DFT results

According to r2SCAN, Al-site Re in AlAs has a distance between Re and its nearest neighbor As in the -1 charge state of 2.42 Å and an off-centre displacement of the Re atom at charge -1 of 0.08 Å.